First-principles data

HSE06+D3 predicts that C$_{36}$Si$_{35}$Sn in P3m1 has a mean atomic volume of 10 Å³ per atom.
r2SCAN+rVV10 predicts that AsLiO$_6$Te in P4$_2$nm has a bulk modulus B of 177 GPa.
HSE06 predicts that triclinic GdAg<sub>7</sub>ZnSn<sub>3</sub>Te<sub>4</sub>Se<sub>8</sub> in P1 has a calculated energy band gap of 0.8 eV.
r2SCAN+rVV10 gives LiSe$_8$Ta$_4$ in C2/m a mean atomic volume of 21 Å³ per atom.
r2SCAN predicts that CuZn$_3$Zr$_5$ in I4mm has a net magnetization of 0.0 μB/atom.
r2SCAN+rVV10 predicts that a (121)-oriented surface of Al$_9$InMg$_5$Te$_{20}$ in I$\bar{4}$ has a surface energy of 0.5 J m⁻².
r2SCAN gives NbS$_3$Zr in P2$_1$/m a calculated energy band gap of 0.0 eV.
r2SCAN+rVV10 gives wurtzite-derived zinc antimony nitride a net magnetization of 0.0 μB/atom.
r2SCAN+rVV10 predicts that CuTe$_3$Y$_4$ in Pm$\bar{3}$m has a maximum atomic magnetic moment μ$_{max}$ of 0.16 Bohr magnetons, a saturation magnetization of 0.08 T, a magnitude of the spin polarisation P at the Fermi energy of 52 % and an energy of the lowest non-ferromagnetic order relative to the ferromagnetic state of 9 meV per magnetic atom.
a learned potential, on slabs that it relaxed and DFT didn't gives ErNiSi in Pnma a ⟨γ⟩_Wulff (MLIP-relaxed slabs, not DFT-relaxed) of 1.69 J m⁻², a surface area share of the dominant form in the equilibrium morphology (slabs relaxed by ML potential, not DFT) of 40 %, an equilibrium crystal shape (ECS) flatness (slabs relaxed by ML potential, not DFT) of 1.08, a Wulff shape elongation (MLIP-relaxed slabs, no DFT relaxation) of 1.19 and a sphericity of the equilibrium crystal shape from slabs relaxed with a machine-learning potential rather than DFT of 0.93.
r2SCAN gives BaCa$_2$Mg$_6$N$_6$ in P$\bar{3}$1m a formation enthalpy of -0.9 eV per atom.
r2SCAN predicts that a (021)-oriented surface of BaLi$_2$Sb$_2$Sr in Pmc2$_1$ has a surface energy of 0.6 J m⁻².
r2SCAN gives the (11-1) surface of LiTa4Os5 in C2/m a surface energy of 3.0 J m⁻².
HSEsol predicts that GaMg$_{15}$NaTe$_{32}$Zn$_{15}$ in P1 has a net magnetization of 0.0 μB/atom.
PBEsol predicts that a neutral Sr vacancy in Sr4Ag3As4 in P63/mmc has a change in net magnetic moment per vacancy of 0.00 Bohr magnetons.
r2SCAN predicts that Ba$_4$Ir$_9$Rh$_{14}$Tb$_8$ in P2/m has a mean atomic volume of 19 Å³ per atom.
r2SCAN predicts that Ni$_6$Sn$_5$ in C2/c has a modulus of rigidity of 67 GPa and a modulus of elasticity of 172 GPa.
r2SCAN+U gives Mn$_4$O$_9$V$_2$ in P$\bar{3}$c1 a calculated density of 4.83 g/cm³.
r2SCAN gives CeMgN$_6$Zr$_3$ in P2$_1$/m a formation enthalpy of -1.7 eV per atom.
r2SCAN+rVV10 predicts that Ge$_2$O$_7$Rb$_2$Si in Cc has a mean atomic volume of 16 Å³ per atom.
r2SCAN+D4 predicts that Va$_{\mathrm{S}}^{0}$ in MoS$_8$W$_3$ in P$\bar{6}$m2 (S-rich conditions) has a ΔE$_f$ of 3.1 eV.
r2SCAN, against HSE06's band edges predicts that Na$_{\mathrm{Sr}}$ in Ge$_2$O$_9$Sr$_3$Ti in P$\bar{3}$m1 has a dopant acceptor level above the VBM of 0.43 eV and a depth of the defect's deepest level from the nearer band edge of 0.43 eV.
r2SCAN predicts that Ba2Zr2Al7Bi in P-3m1 has a bulk modulus B of 44 GPa.
r2SCAN predicts that Cu$_3$In$_4$Ni$_4$Pt$_4$Sn$_4$ in Amm2 has a modulus of rigidity of 54 GPa and a modulus of elasticity of 144 GPa.
r2SCAN gives PbGe24Si11O72 in P222 a mean atomic volume of 15 Å³ per atom.
r2SCAN+rVV10 gives AgBaTe$_3$Y in Cmcm a modulus of rigidity of 21 GPa and a modulus of elasticity of 53 GPa.
r2SCAN gives Pt3In2 in Pmma a modulus of rigidity of 55 GPa and a modulus of elasticity of 147 GPa.
the study of adsorption in HSE06+D4 (starting from r2SCAN's structures) predicts that the (010) surface of NaYSiO4 in Pnma has an energy of adsorption of hydrogen from D4-corrected HSE06 of 0.85 eV.
r2SCAN predicts that CoIr$_3$W$_2$ in P2$_1$/m has a maximum atomic magnetic moment μ$_{max}$ of 1.56 Bohr magnetons, a saturation magnetization of 0.00 T, a magnitude of the spin polarisation P at the Fermi energy of 0.00 % and an energy of the lowest non-ferromagnetic order relative to the ferromagnetic state of -69 meV per magnetic atom.
r2SCAN predicts that LiNa$_7$ in P4/nmm has a formation enthalpy of 0.0 eV per atom.
r2SCAN+rVV10 gives HgMg$_3$Te$_8$ in R$\bar{3}$ a bulk modulus B of 44 GPa.
r2SCAN predicts that a (10$\bar{2}$)-oriented surface of B$_2$Cu$_2$O$_5$ in P$\bar{1}$ has an ionisation energy of 5.8 eV.